* NaSi2BO6 (space group C2), gap: HSE06, wavelength: 589, thickness: 500: r2SCAN with independent particles and HSE06's gap, where absorption reaches 1 per μm photon energy at α = 1 × 10⁴ cm⁻¹ 8.18 eV
* CoReTa₂ (space group Fm-3m), spin-paired calculation: r2SCAN bulk modulus 264 GPa
* BaF₈Sc₂ (space group C2): PBE0 calculated smallest direct gap 9.73 eV, volumetric mass density 3.77 g/cm^3, decomposition energy (negative if stable) 26 meV atom⁻¹
* Cl₄FeMo (space group P-42c): r2SCAN+U+rVV10 volumetric mass density 3.17 g/cm^3, decomposition energy (negative if stable) 151 meV atom⁻¹
* Cl₆MoNb (space group P1): r2SCAN+U+rVV10 average volume per atom 23.5 Å^3/atom
* CCuNb₂ MAX phase: r2SCAN+rVV10 volumetric mass density 7.84 g/cm^3, decomposition energy (negative if stable) 207 meV atom⁻¹, E_coh per atom 6.59 eV/atom, DOS at EF 0.64 per eV per atom
* AgCsF₆Rb (space group Cm): r2SCAN formation energy from the elements -2.02 eV/atom
* Mn3S16 (space group P-1): PBE average volume per atom 27.6 Å^3/atom
* La2Mn2Ge3Si (space group I-4m2): r2SCAN volumetric mass density 6.29 g/cm^3, E_coh per atom 4.50 eV/atom, DOS at EF 0.449 per eV per atom
* FeH₂O₄Sc (space group Cc): r2SCAN+U maximum local magnetic moment 3.95 μ_B, magnetisation μ0M 0.00 T, energy of the lowest non-ferromagnetic order relative to the ferromagnetic state -93.9 meV per magnetic atom
* Hf₂O₆Ti (space group P2₁/c), spin-paired calculation: HSE06 calculated band gap 4.15 eV
* ordered Cs₀.₅K₀.₅F (space group Fd-3m): r2SCAN magnetization M 0.00 μB/atom
* Cs2BeHfO4 (space group I-4): r2SCAN volumetric mass density 6.00 g/cm^3, E_coh per atom 5.53 eV/atom
* Ag₄La₁₃Mn₂ (space group Immm): r2SCAN calculated band gap 0.00 eV
* Br₆K₃Lu (space group C2/c): r2SCAN+rVV10 average volume per atom 33.8 Å^3/atom
* CoNSr (space group Pbcm), double counting: following, kelvin: 600: PBEsol+DMFT at 600 K, paramagnetic DMFT gap in the paramagnetic phase 0.0 eV, DMFT quasiparticle mass enhancement m*/mb 3.8, coefficient of the T-linear electronic heat capacity per formula unit in DMFT 31.4 mJ/(mol K²), largest PM-state long-lived site magnetic moment along one axis calculated with DMFT 1.2 μ_B, largest unscreened (instantaneous) local moment along one axis within DMFT 1.79 μ_B
* AuCl₃K (space group C2/m): r2SCAN+rVV10 volumetric mass density 4.18 g/cm^3, decomposition energy (negative if stable) 10 meV atom⁻¹, E_coh per atom 2.96 eV/atom
* LaSI (space group R-3m): r2SCAN+rVV10 volumetric mass density 4.69 g/cm^3, decomposition energy (negative if stable) -16 meV atom⁻¹, E_coh per atom 5.13 eV/atom [observed: LaSI (orthorhombic, Pbca): density = 5.18 g/cm³ (X-ray density)]
* CuMnO₄V (space group Cmcm): r2SCAN+U volumetric mass density 4.79 g/cm^3, decomposition energy (negative if stable) 24 meV atom⁻¹
* Cl₆LiMoV (space group P312): r2SCAN+U+rVV10 maximum local magnetic moment 2.49 μ_B, magnetisation μ0M 0.34 T
* BCo₂Ni (space group I-4): r2SCAN formation energy from the elements -0.12 eV/atom
* VMn2 (space group I4/mmm): PBE volumetric mass density 7.73 g/cm^3, decomposition energy (negative if stable) 111 meV atom⁻¹, E_coh per atom 4.48 eV/atom, DOS at EF 1.21 per eV per atom
* GdPd (space group Cmcm): r2SCAN bulk modulus 85 GPa
* 4H-GaP: r2SCAN+rVV10 formation energy from the elements -0.51 eV/atom [observed: GaP (cubic, F-43m): formation enthalpy = -102 kJ/mol, or -0.529 eV/atom]
* CrFe₃O₆ (space group R32): r2SCAN+U calculated band gap 1.62 eV
* Co₃Si₂Zr (space group P6/mmm), ion: Cu, by: interstitial: the learned potential PET-MAD (on structures that it relaxed and DFT didn't) Cu interstitial migration barrier (MLIP) 4.12 eV, MLIP copper interstitial migration energy for three-dimensional diffusion 4.12 eV
* Ba₂N₃Nb (space group C2/c): r2SCAN calculated band gap 2.32 eV
* MgFeSn4 (space group I422): PBEsol volumetric mass density 7.31 g/cm^3, DOS at EF 0.55 per eV per atom
* N₆V₂Y₃ (space group I4/mmm): PBE rigidity modulus 92 GPa, Young's modulus (Y) 235 GPa
* O₅TeTl₄ (space group P-1): DD-r2SCANH with spin-orbit coupling calculated band gap 2.19 eV
* CrCs₂MnS₄ (space group C2): r2SCAN maximum local magnetic moment 3.93 μ_B, magnetisation μ0M 0.14 T, energy of the lowest non-ferromagnetic order relative to the ferromagnetic state -70 meV per magnetic atom
* BrCl₂KMg (space group P4/mmm): r2SCAN magnetization M 0.00 μB/atom